{"compound": "V6B3C", "space_group": "Amm2, No. 38", "method": "DFT (PBEsol)", "lowest ω_opt(Γ) (< 0 if imaginary) [cm-1]": 240.3}
{"compound": "Ti6N", "space_group": "P-31m, No. 162", "system": "(0001) in-plane biaxial strain of +1%", "method": "DFT (PBEsol)", "lowest ω_opt(Γ) (< 0 if imaginary) [cm-1]": 159.6}
{"compound": "InAl3P2Sb2", "space_group": "R3m, No. 160", "method": "DFT (PBEsol)", "lowest ω_opt(Γ) (< 0 if imaginary) [cm-1]": 40.12}
{"compound": "inverse spinel MgGa2O4", "space_group": "Imma, No. 74", "method": "DFT (PBEsol)", "lowest ω_opt(Γ) (< 0 if imaginary) [cm-1]": 139.2, "direction-averaged lattice contribution to the thermal conductivity at 300 K [W/mK]": 26.56, "average lattice thermal conductivity of the isotopically pure crystal at 300 K [W/mK]": 26.97, "observed": "MgGa2O4 (spinel, Fd-3m): thermal conductivity 16.26 W/(m K) (single crystal, 298 K)"}
{"compound": "Sb4Se3", "space_group": "R-3m, No. 166", "system": "+2% uniaxial strain parallel to [1-100]", "method": "rVV10", "lowest ω_opt(Γ) (< 0 if imaginary) [cm-1]": 26.99}
{"compound": "Na3AuSe2", "space_group": "R-3c, No. 167", "method": "DFT (PBEsol)", "lowest ω_opt(Γ) (< 0 if imaginary) [cm-1]": 49.43, "direction-averaged optical dielectric constant": 4.954, "long-wavelength index of refraction (isotropic average)": 2.226, "birefringence Δn (ne − no)": 0.553}
{"compound": "YZr2N3", "space_group": "P-3m1, No. 164", "method": "hybrid DFT (HSE06)", "lowest ω_opt(Γ) (< 0 if imaginary) [cm-1]": 144.4}
{"compound": "Ag3AuTeSe", "space_group": "R3, No. 146", "system": "(0001) in-plane biaxial strain of +1.6%", "method": "DFT (PBEsol)", "lowest ω_opt(Γ) (< 0 if imaginary) [cm-1]": 45.34}
{"compound": "Sc2S", "space_group": "P4/nmm, No. 129", "method": "hybrid DFT (HSE06)", "lowest ω_opt(Γ) (< 0 if imaginary) [cm-1]": 121.3}
{"compound": "Lu5C", "space_group": "R-3m, No. 166", "method": "DFT (r2SCAN)", "lowest ω_opt(Γ) (< 0 if imaginary) [cm-1]": 23.41}
{"compound": "La2AgCu", "space_group": "P4/mmm", "method": "hybrid DFT (HSE06)", "lowest ω_opt(Γ) (< 0 if imaginary) [cm-1]": 62.43}
{"compound": "OsPdAs", "space_group": "F-43m, No. 216", "method": "DFT (r2SCAN)", "lowest ω_opt(Γ) (< 0 if imaginary) [cm-1]": 190.1}
{"compound": "GdSbO4", "space_group": "P2/c, No. 13", "method": "hybrid DFT (HSE06)", "lowest ω_opt(Γ) (< 0 if imaginary) [cm-1]": 95.88}
{"compound": "BaCaBeSb2", "space_group": "Cmc2_1, No. 36", "system": "+1.6% biaxial strain in (100), no Poisson relaxation", "method": "DFT (r2SCAN)", "lowest ω_opt(Γ) (< 0 if imaginary) [cm-1]": 53.56}
{"compound": "Ni2CuGa", "space_group": "P4/mmm", "system": "on the lattice of Pt2CuGa", "method": "PET-OMat-S (machine-learned potential)", "lowest ω_opt(Γ) (< 0 if imaginary) [cm-1]": 85.01}
{"compound": "FeNi4Ge3", "space_group": "P4/mmm, No. 123", "method": "DFT (PBEsol)", "lowest ω_opt(Γ) (< 0 if imaginary) [cm-1]": 40.82}
{"compound": "MoNb4N5", "space_group": "P-6m2, No. 187", "method": "PET-MAD-S 1.6 (machine-learned potential)", "lowest ω_opt(Γ) (< 0 if imaginary) [cm-1]": 98.04}
{"compound": "Ca2TaO4", "space_group": "I4/mmm", "system": "at 2 GPa", "method": "MACE-MPA-0 (machine-learned potential)", "lowest ω_opt(Γ) (< 0 if imaginary) [cm-1]": -98.35}
{"compound": "AgLiHgSiS4", "space_group": "I-4, No. 82", "system": "using the AgLiHgSiSe4 cell parameters", "method": "hybrid DFT (HSE06)", "lowest ω_opt(Γ) (< 0 if imaginary) [cm-1]": 35.40}
{"compound": "VCr2Rh9", "space_group": "P-3m1, No. 164", "method": "PET-OMat-S (machine-learned potential)", "lowest ω_opt(Γ) (< 0 if imaginary) [cm-1]": 103.2}
{"compound": "CaRhCoP2", "space_group": "I-4m2", "system": "+1.5% shear strain between [110] and [001]", "method": "DFT (r2SCAN)", "lowest ω_opt(Γ) (< 0 if imaginary) [cm-1]": 146.4}
{"compound": "MgCd3S3Se", "space_group": "P3m1, No. 156", "system": "pressure: 4 GPa", "method": "DFT (LDA)", "lowest ω_opt(Γ) (< 0 if imaginary) [cm-1]": 26.60}
{"compound": "Cd2AsI", "space_group": "I-42d, No. 122", "method": "optB88-vdW", "lowest ω_opt(Γ) (< 0 if imaginary) [cm-1]": 18.04}
{"compound": "LaAuZn", "space_group": "P-6m2", "method": "PET-OMat-S (machine-learned potential)", "lowest ω_opt(Γ) (< 0 if imaginary) [cm-1]": 81.83}